Computed values

cadmium mercury beryllium sulfide (Cd<sub>2</sub>HgBe<sub>2</sub>S<sub>5</sub>) [R3m]
functional: MACE-MPA-0 (machine-learned potential)
bulk modulus: 59 GPa

SrBiBO<sub>4</sub> [C2/m], on the lattice of BaBiBO4
functional: LDA
computed band gap: 2.91 eV

WTaNbMo3 [Cmm2]
functional: PET-MAD-S 1.6 (machine-learned potential)
formation energy: -0.05 eV per atom

calcium niobium phosphide (CaNbP<sub>2</sub>) [R-3m]
functional: r²SCAN+SOC
density of states within about 0.2 eV of the Fermi level: 0.553 states/eV per atom
mean Fermi velocity: 3.912 10⁵ m/s

intermetallic MnTlAl<sub>2</sub> [I4/mmm]
functional: HISS
remark: not the ground state; without LO-TO splitting
highest zone-center phonon frequency: 214 cm⁻¹

Cd<sub>2</sub>Sn<sub>2</sub>As<sub>2</sub>BiSb [C2]
functional: HISS
computed band gap: 0.21 eV

LaFClI [R3m], +0.75% biaxial strain in the (0001) plane
functional: PET-MAD-S 1.6+D3(BJ) (machine-learned potential)
energy relative to the unstrained cell: 1.263 meV/atom
mean in-plane stress, positive in tension: 0.948 GPa

W<sub>2</sub>OF<sub>8</sub> [C2/m], +3.6% biaxial strain in the (001) plane, other dimensions held
functional: LDA
density of states within about 0.4 eV of the Fermi level: 0.491 states/eV per atom
energy relative to the unstrained cell: 5.204 meV/atom
mean in-plane stress, positive in tension: 1.448 GPa

Na2LiTl2Br5 [C2/m]
functional: HSE06
remark: doubtful: the cell and its end members may not have kept one structure
energy of mixing from Na3Tl2Br5 and Li3Tl2Br5 in the C2/m structure: 24.32 meV/atom

ordered In<sub>0.8</sub>Al<sub>0.2</sub>P<sub>0.8</sub>Sb<sub>0.2</sub> [Imm2]
functional: r2SCAN
remark: without LO-TO splitting
highest zone-center phonon frequency: 394 cm⁻¹

Cd2HgZnSe4 [Cm]
functional: Stillinger-Weber (force field)
remark: without LO-TO splitting
highest zone-center phonon frequency: 304 cm⁻¹

CuSnBiTe [R3m]
functional: HSE06
lowest optical phonon at the zone centre (negative if imaginary): 30.42 cm⁻¹

Nb2AlN [R-3m]
functional: HSE06
volume: 14.0 Å³ per atom

AuCd-type MoPt, -0.5% uniaxial strain along [001]
functional: MEAM (force field)
energy relative to the unstrained cell: 0.324 meV/atom
uniaxial stress, positive in tension: -1.427 GPa

ordered ZrVSn<sub>0.5</sub>Ge<sub>0.5</sub> [Imma]
functional: r2SCAN
bulk modulus: 140 GPa

Z-phase TaCrN, +1.5% biaxial strain in the (001) plane
functional: r2SCAN
strain normal to the (001) plane: -0.804 %